Simulation summary

When the monoclinic CuAg<sub>3</sub>S<sub>3</sub>(110) surface (space group P2<sub>1</sub>/m, monoclinic) is calculated with DFT (r2SCAN), the WF is 5.7 eV. We ran DFT (r2SCAN) on the (112) surface of TaW2Mo2 (space group P4/nmm) and found that its WF is 4.1 eV. When the rhombohedral Ni<sub>2</sub>La<sub>2</sub>S(01-15) surface (space group R-3m, rhombohedral) (spin polarisation off) is calculated with DFT (PBEsol), the WF is 3.0 eV. We ran DFT-LDA on the (11-22) surface of La5Sn3Se (space group P63/mcm) and found that its WF is 3.2 eV. We ran DFT (r2SCAN) on the hexagonal TaSc<sub>2</sub>N<sub>3</sub>(10-10) surface (space group P6<sub>3</sub>/mmc, hexagonal) and found that its WF is 3.0 eV. When the (211) surface of C15 HfCo2 (space group Fd-3m) is calculated with DFT (r2SCAN), the WF is 4.1 eV. We ran DFT (r2SCAN) on the hexagonal ordered Hf<sub>0.25</sub>Ti<sub>0.75</sub>N(0001) surface (space group P6<sub>3</sub>/mmc, hexagonal) and found that its WF is 5.2 eV. When the trigonal AuTa<sub>3</sub>C<sub>2</sub>(0001) surface (space group P-3m1, trigonal) is calculated with DFT (r2SCAN), the WF is 5.0 eV. When the orthorhombic AlZnMn<sub>2</sub>Cs<sub>2</sub>As<sub>4</sub>(010) surface (space group C222, orthorhombic) is calculated with DFT (r2SCAN), the WF is 1.3 eV. When the trigonal BiRh<sub>3</sub>Mn<sub>2</sub>(10-13) surface (space group P-3m1, trigonal) is calculated with DFT (r2SCAN), the WF is 4.2 eV. When the (111) surface of Pd2AuTl (space group P4/mmm) is calculated with DFT (r2SCAN), the WF is 4.6 eV. When the monoclinic AlPt<sub>3</sub>Fe<sub>2</sub>(001) surface (space group P2<sub>1</sub>/m, monoclinic) is calculated with DFT (r2SCAN), the WF is 4.8 eV. When the tetragonal PdY<sub>2</sub>(101) surface (space group I4/mcm, tetragonal) is calculated with DFT (r2SCAN), the WF is 3.0 eV. When the trigonal Sc<sub>6</sub>K<sub>2</sub>Se<sub>3</sub>S<sub>6</sub>(0001) surface (space group P-31m, trigonal) is calculated with DFT (r2SCAN), the WF is 1.1 eV. We ran DFT (r2SCAN) on the rhombohedral Zr<sub>8</sub>O<sub>2</sub>N<sub>7</sub>(0001) surface (space group R-3m, rhombohedral) and found that its WF is 3.8 eV. When the tetragonal Sn<sub>2</sub>Ir<sub>2</sub>Sc<sub>4</sub>Cs(001) surface (space group P4/mmm, tetragonal) is calculated with DFT (r2SCAN), the WF is 1.7 eV. When the hexagonal Al<sub>2</sub>FeSi(10-11) surface (space group P6<sub>3</sub>/mmc, hexagonal) (spin polarisation off) is calculated with DFT (r2SCAN), the WF is 4.0 eV. We ran r2SCAN+rVV10 on the trigonal ScLuSb<sub>2</sub>(01-12) surface (space group P-3m1, trigonal) and found that its WF is 4.1 eV. We ran DFT (r2SCAN) on the (001) surface of Mo4NiGe3 (space group I4/mcm) (no spin) and found that its WF is 4.5 eV. When the rhombohedral Pt<sub>2</sub>Ba<sub>4</sub>Se(0001) surface (space group R-3m, rhombohedral) is calculated with r2SCAN+rVV10, the WF is 2.8 eV. We ran r2SCAN+rVV10 on the cubic Al<sub>2</sub>PtNi(211) surface (space group Fm-3m, cubic) (spin polarisation off) and found that its WF is 4.7 eV. We ran DFT (r2SCAN) on the tetragonal Ti<sub>3</sub>Ge(100) surface (space group I4/mmm, tetragonal) and found that its WF is 4.0 eV. When the monoclinic Cu<sub>4</sub>AcBa(001) surface (space group C2/m, monoclinic) is calculated with DFT (r2SCAN), the WF is 2.5 eV. When the orthorhombic GaPt<sub>3</sub>Ge<sub>5</sub>(310) surface (space group Pmn2<sub>1</sub>, orthorhombic) is calculated with DFT (r2SCAN), the WF is 4.6 eV. When the orthorhombic WTaAlMgN<sub>4</sub>(010) surface (space group Pmn2<sub>1</sub>, orthorhombic) is calculated with DFT (r2SCAN), the WF is 3.3 eV. We ran DFT (r2SCAN) on the cubic FeReVSi(110) surface (space group F-43m, cubic) (spin polarisation off) and found that its WF is 4.7 eV. We ran DFT (PBEsol) on the tetragonal Al<sub>2</sub>Ru<sub>2</sub>Ca<sub>2</sub>B(001) surface (space group I4/mmm, tetragonal) and found that its WF is 2.8 eV. When the (10-10) surface of Y2CuAl3 (space group P63/mmc) is calculated with DFT (r2SCAN), the WF is 3.2 eV. When the rhombohedral SnGe<sub>6</sub>(3-1-24) surface (space group R-3, rhombohedral) is calculated with r2SCAN+rVV10, the WF is 4.5 eV. When the (013) surface of Cu7Ag (space group Pmmm) is calculated with DFT (r2SCAN), the WF is 4.7 eV. We ran DFT (r2SCAN) on the (110) surface of Ru2WAl (space group Fm-3m) and found that its WF is 4.9 eV. We ran DFT (r2SCAN) on the (101) surface of MgIr3Ge2 (space group Pnma) and found that its WF is 4.5 eV.